Calculated properties

Si–Ge bond breaking mediated by two HF in the SiGe model compound Si(GeH₃)(OH)₂-GeH₃ in water, associative route in 1 M pre-associated etchant with 3 extra explicit solvent waters | PBE0-D3(BJ)/SMD//B3LYP-D4 (remark: this method missed its lab check) | Gibbs energy of the reactant complex relative to the separated reactants (25 °C): 19.8 kJ/mol | Gibbs energy of the first transition state relative to the separated reactants (Si-F forms, 25 °C): 61.2 kJ/mol | Gibbs energy of the first intermediate relative to the separated reactants (adduct, 25 °C): 51.0 kJ/mol | Gibbs energy of the second transition state relative to the separated reactants (Si-Ge breaks, 25 °C): 67.6 kJ/mol | Gibbs energy of the second intermediate relative to the separated reactants (with the bond broken and a new group on the center, 25 °C): 45.1 kJ/mol | Gibbs energy of the third transition state relative to the separated reactants (2 H transfers, 25 °C): 50.6 kJ/mol
the aqueous cleavage of the Si-N bond of Si(NHSiH3)F2-NHSiH3 (a cluster model of silicon nitride) by water, 3 further explicit waters, in pure water, associative path | ωB97M-V/C-PCM//B3LYP-D4 (remark: this method missed its lab check) | Gibbs energy of the reactant complex relative to the separated reactants (25 °C): 20.0 kJ/mol | Gibbs energy of the first transition state relative to the separated reactants (Si-O forms, 25 °C): 41.8 kJ/mol | Gibbs energy of the first intermediate relative to the separated reactants (adduct, 25 °C): 25.8 kJ/mol | Gibbs energy of the second intermediate relative to the separated reactants (adduct, 25 °C): 44.0 kJ/mol | Gibbs energy of the third intermediate relative to the separated reactants (adduct, 25 °C): 0.9 kJ/mol | Gibbs energy of the fourth transition state relative to the separated reactants (Si-N breaks, 25 °C): 12.6 kJ/mol
the aqueous cleavage of the Si-N bond of SiF3-NH2 (a cluster model of silicon nitride) by HF2⁻, 3 further explicit waters, etchant at 1 mol/L, associative path | LC-ωPBE-D3(BJ)/SMD//B3LYP-D4 (remark: this method missed its lab check) | Gibbs energy of the reactant complex relative to the separated reactants (25 °C): 33.7 kJ/mol | Gibbs energy of the first intermediate relative to the separated reactants (adduct, 25 °C): -16.8 kJ/mol | Gibbs energy of the second transition state relative to the separated reactants (2 H transfers, 25 °C): -9.6 kJ/mol | Gibbs energy of the second intermediate relative to the separated reactants (adduct, 25 °C): -43.5 kJ/mol | Gibbs energy of the third transition state relative to the separated reactants (Si-O forms, 25 °C): -31.1 kJ/mol | Gibbs energy of the third intermediate relative to the separated reactants (adduct, 25 °C): -78.0 kJ/mol
Si–Ge bond cleavage in Si(GeH₃)(OH)₂-GeH₃ (a cluster model of SiGe) by OH⁻ in aqueous solution, 3 additional explicit H₂O, etchant at 1 mol L⁻¹, associative reaction path | DLPNO-CCSD(T)/CBS//B3LYP-D4 plus ωB97M-V/SMD solvation (remark: this method missed its lab check) | Gibbs energy of the reactant complex relative to the separated reactants (25 °C): -12.9 kJ/mol | Gibbs energy of the first transition state relative to the separated reactants (Si-O forms, 25 °C): 42.8 kJ/mol | Gibbs energy of the first intermediate relative to the separated reactants (adduct, 25 °C): 0.8 kJ/mol | Gibbs energy of the second intermediate relative to the separated reactants (with the bond broken and a new group on the center, 25 °C): -45.3 kJ/mol | Gibbs energy of the third transition state relative to the separated reactants (H transfer, 25 °C): -23.1 kJ/mol | Gibbs energy of the product complex relative to the separated reactants (25 °C): -107.3 kJ/mol
the aqueous cleavage of the Si-O bond of Si(OH)3-OSiH3 (a cluster model of SiO2) by water (helped by acetic acid), 3 further explicit waters, etchant at 1 mol/L, associative path | ωB97M-V/C-PCM//B3LYP-D4 (remark: this method missed its lab check) | Gibbs energy of the reactant complex relative to the separated reactants (25 °C): 9.4 kJ/mol | Gibbs energy of the first transition state relative to the separated reactants (Si-O forms, 25 °C): 62.6 kJ/mol | Gibbs energy of the first intermediate relative to the separated reactants (adduct, 25 °C): 60.4 kJ/mol | Gibbs energy of the second transition state relative to the separated reactants (H transfer, 25 °C): 88.2 kJ/mol | Gibbs energy of the second intermediate relative to the separated reactants (adduct, 25 °C): 85.6 kJ/mol | Gibbs energy of the third intermediate relative to the separated reactants (adduct, 25 °C): 72.0 kJ/mol
aqueous reaction between the OH⁻ anion and SiCl₃-Cl that breaks the Si–Cl bond, 3 additional explicit H₂O, etchant at 1 mol L⁻¹, associative reaction path | ωB97M-V/C-PCM//B3LYP-D4 (remark: this method missed its lab check) | Gibbs energy of the reactant complex relative to the separated reactants (25 °C): 36.0 kJ/mol | Gibbs energy of the first transition state relative to the separated reactants (Si-O forms and H transfer, 25 °C): 48.8 kJ/mol | Gibbs energy of the intermediate relative to the separated reactants (adduct, 25 °C): -111.7 kJ/mol | Gibbs energy of the second transition state relative to the separated reactants (Si-Cl breaks, 25 °C): -104.8 kJ/mol | Gibbs energy of the product complex relative to the separated reactants (25 °C): -143.5 kJ/mol
aqueous cleavage of the Si-O bond of Si(OSiH3)2(CH3)-OSiH3 (a cluster model of a low-k organosilicate) by water (helped by F⁻), 3 additional explicit H₂O, etchant at 1 mol L⁻¹, associative reaction path | r²SCAN-D4/SMD//B3LYP-D4 (remark: this method missed its lab check) | Gibbs energy of the reactant complex relative to the separated reactants (25 °C): 26.6 kJ/mol | Gibbs energy of the first transition state relative to the separated reactants (Si-O forms, 25 °C): 68.3 kJ/mol | Gibbs energy of the intermediate relative to the separated reactants (adduct, 25 °C): 62.7 kJ/mol | Gibbs energy of the second transition state relative to the separated reactants (Si-O breaks and H transfer, 25 °C): 100.8 kJ/mol | Gibbs energy of the product complex relative to the separated reactants (25 °C): 17.4 kJ/mol
aqueous In-O scission with the HF/H₃O⁺ pair as the etchant (InF₂(H₂O)-OIn(OH)₂(H₂O) cluster for In₂O₃), reactants plus 3 explicit H2O, preformed etchant complex conc. 1 M, incoming group attaches to the metal first | PBE0-D3(BJ)/SMD//B3LYP-D4 (remark: this method missed its lab check; includes the metal's uptake of water; the metal may hold too few waters; forms with a further bridge, which can be much lower, were left out) | Gibbs energy of the reactant complex relative to the separated reactants (25 °C): -113.8 kJ/mol | Gibbs energy of the first transition state relative to the separated reactants (In-F forms, 25 °C): -89.2 kJ/mol | Gibbs energy of the intermediate relative to the separated reactants (with the bond whole and a new group other than water on the metal, 25 °C): -127.1 kJ/mol | Gibbs energy of the product complex relative to the separated reactants (25 °C): -80.7 kJ/mol
the aqueous cleavage of the Si-H bond of Si(OH)-H on an edge of a ten-atom cage cut from silicon and capped with H, as on a (100) face (a cluster model of silicon) by water, 3 further explicit waters, in pure water, associative path | PBE0-D3(BJ)/SMD//B3LYP-D4 (remark: this method missed its lab check) | Gibbs energy of the reactant complex relative to the separated reactants (25 °C): 4.7 kJ/mol | Gibbs energy of the intermediate relative to the separated reactants (adduct, 25 °C): 80.5 kJ/mol | Gibbs energy of the second transition state relative to the separated reactants (Si-H breaks and 2 H transfers, 25 °C): 93.6 kJ/mol | Gibbs energy of the product complex relative to the separated reactants (25 °C): -57.6 kJ/mol
aqueous cleavage of the Si-H bond of Si(SiH3)(NH2)(OH)-H (a cluster model of silicon with nitrogen) by OH⁻, 3 additional explicit H₂O, etchant at 1 mol L⁻¹, associative reaction path | r²SCAN-D4/SMD//B3LYP-D4 (remark: this method missed its lab check) | Gibbs energy of the reactant complex relative to the separated reactants (25 °C): -12.2 kJ/mol | Gibbs energy of the first transition state relative to the separated reactants (Si-O forms and H transfer, 25 °C): 35.5 kJ/mol | Gibbs energy of the intermediate relative to the separated reactants (adduct, 25 °C): 15.3 kJ/mol | Gibbs energy of the second transition state relative to the separated reactants (Si-H breaks and 2 H transfers, 25 °C): 26.4 kJ/mol | Gibbs energy of the product complex relative to the separated reactants (25 °C): -94.5 kJ/mol
the aqueous cleavage of the Si-O bond of Si(OSiH3)2(OCH3)-OSiH3 (a cluster model of SiO2) by OH⁻, 3 further explicit waters, etchant at 1 mol/L, associative path | PBE0-D3(BJ)/SMD//B3LYP-D4 (remark: this method missed its lab check) | Gibbs energy of the reactant complex relative to the separated reactants (25 °C): 38.5 kJ/mol | Gibbs energy of the first transition state relative to the separated reactants (Si-O forms, 25 °C): 61.8 kJ/mol | Gibbs energy of the intermediate relative to the separated reactants (adduct, 25 °C): 10.4 kJ/mol | Gibbs energy of the second transition state relative to the separated reactants (Si-O breaks, 25 °C): 36.8 kJ/mol | Gibbs energy of the product complex relative to the separated reactants (25 °C): -10.6 kJ/mol
aqueous Ge-H bond hydrolysis in GeH(GeH₃)F-H (a Ge model cluster), 3 additional explicit water molecules, pure water, associative mechanism | ωB97M-V/C-PCM//B3LYP-D4 (remark: this method missed its lab check) | Gibbs energy of the reactant complex relative to the separated reactants (25 °C): 19.1 kJ/mol | Gibbs energy of the intermediate relative to the separated reactants (adduct, 25 °C): 14.7 kJ/mol | Gibbs energy of the second transition state relative to the separated reactants (Ge-H breaks and 4 H transfers, 25 °C): 150.0 kJ/mol | Gibbs energy of the product complex relative to the separated reactants (25 °C): 3.2 kJ/mol